Computed values

Within r²SCAN, against HSE06's band edges, Sb on Te's site in Te2O5 (space group P21) is found to have an acceptor transition level relative to the valence band maximum of 0.87 eV and an ionisation energy of the defect's deepest level with respect to the closer band edge of 0.87 eV.
Ta2Ru8Al7Ge (space group Amm2, orthorhombic) was studied in revTPSS, where its volume per atom equals 14 Å³/atom.
Within r2SCAN meta-GGA, Li2Zr7N10 (space group C2/m, monoclinic) is found to have a calculated band gap Eg of 0.7 eV.
Ni6TiO8 (space group Cmcm, orthorhombic) was studied in HSE06 hybrid DFT, where its calculated band gap Eg equals 4.2 eV.
MoCrAl3Si (space group P2/c, monoclinic) was studied in r2SCAN meta-GGA, where its maximum local magnetic moment equals 2.68 μ_B, its volume magnetization μ0M equals 0.00 T, its absolute DOS spin polarization at EF equals 0.00 % and its energy gain of the FM state over the most stable alternative spin configuration equals -170 meV per magnetic atom.
Ti4ReO2 (space group P63/mmc, hexagonal) was studied in a learned potential, on a structure that the potential relaxed and DFT didn't, where its V_MLIP (MLIP-relaxed geometry, not DFT-relaxed) equals 12.38 Å³/atom, its formation energy from a machine-learning potential on its own relaxed structure without DFT relaxation equals -1.642 eV per atom and its ML-potential decomposition energy (negative if stable, structure relaxed by the potential and not by DFT) equals 98 meV per atom.
Within r2SCAN meta-GGA, BaRuIrB2 (space group C2/c, monoclinic) is found to have an E_form of -0.4 eV per atom.
Cs2Ac2Ta3NbO14 (space group P4mm, tetragonal) was studied in r2SCAN meta-GGA, where its magnetic moment per atom equals 0.0 μB per atom.
Within r2SCAN meta-GGA, Fe4Co5 (space group I4/mmm, tetragonal) is found to have a magnetic moment per atom of 2.3 μB per atom.
An interstitial H atom in cubic boron arsenide was studied in the study of a defect (r²SCAN, against HSE06's band edges), where its formation energy of the defect with the Fermi level at mid-gap, under growth conditions that favour it equals 3.05 eV.
The (010) facet of scandium(III) sulfide (Sc2S3) (space group Fddd, orthorhombic) was studied in learned potential, on a structure that it relaxed and DFT didn't, where its oxygen adsorption energy predicted by a machine-learning interatomic potential on a structure optimised by the potential rather than by DFT equals 1.42 eV.
Within r²SCAN+D4, the AsPSe3 (102) surface (space group P21/c, monoclinic) is found to have a valence band maximum below the vacuum level of 5.5 eV.